First-principles data

According to r2SCAN+rVV10, Pb4Bi2O7 in C2/m has a magnetization M of 0.00 Bohr magnetons per atom.
According to r2SCAN+rVV10 with independent particles and r2SCAN+rVV10's gap, monoclinic ZnCd2Te3 in No. 5 has an independent-particle electronic dielectric constant of 7.92 and a polarization anisotropy of the absorption onset of 0.03 eV.
According to hybrid DFT (HSE06), Rb4Be3P3Br in P-6m2 has a calculated direct gap Eg^dir of 2.44 eV.
According to r2SCAN+rVV10, tetragonal tantalum tetratelluride (TaTe4) in No. 130 has an enthalpy of formation of -0.30 eV/atom.
According to DFT (r2SCAN), cubic ZnLuRbF6 in No. 216 has a static εr of 6.6.
According to DFT (r2SCAN), huntite-type thulium aluminum borate (remark: 4f moments left out) has a magnetization M of 0.00 Bohr magnetons per atom.
At the hybrid DFT (HSE06) level, omeiite (OsAs2) in Pnnm shows a calculated direct gap Eg^dir of 1.59 eV.
At the hybrid DFT (HSE06) level, rhombohedral GeCN2 in No. 166 shows a calculated direct gap Eg^dir of 2.60 eV.
According to linear response in PBEsol, cubic NiSc in No. 221 has an electron-phonon coupling constant of 0.26.
At the r2SCAN+rVV10 with independent particles and HSE06's gap level, Tl2TiF6 in P-3m1 (gap: HSE06, wavelength: 225, thickness: 500) shows an independent-particle electronic dielectric constant of 3.33.
According to r2SCAN+rVV10, orthorhombic Ir2CaB2 in No. 70 has a width of the hyperbolic energy window of 0.00 eV, a C* of 2, a L* colour parameter of 70, a CIELAB a* of -1, a b* (yellowness/blueness) of -2 and a smallest eigenvalue of the plasma frequency tensor of 2.06 eV.
At the r2SCAN+rVV10 level, tetragonal LiSbS2 in No. 92 shows a magnetization M of 0.00 Bohr magnetons per atom.
According to DFT (r2SCAN), Hf2Tc3Ir in P63/mmc has a flat-surface absorptance averaged over the solar spectrum of 37 %, a localized surface plasmon resonance quality factor −ε1/ε2 at 450 nm of 0.16, a 450 nm reflectivity of 59 % and a variation of reflectance R with polarisation at 450 nm of 10 points.
According to r2SCAN+rVV10, RaGa2Ge2 in I4/mmm has an enthalpy of formation of -0.36 eV/atom.
According to DFT (r2SCAN), orthorhombic Na6Te5 in No. 44 has an energy above the lowest-energy combination of other phases of 81 meV/atom.
At the a learned potential, on a structure that the potential relaxed and DFT didn't level, tetragonal Be4PtIr3Os2 in No. 99 shows a volume of the MLFF-optimized structure without DFT optimization of 11.41 Å³ per atom, a formation energy from a machine-learning potential on its own relaxed structure without DFT relaxation of -0.377 eV/atom and a machine-learned force field energy above the hull of competing phases (MLFF-optimised geometry, not optimised by DFT) of 135 meV/atom.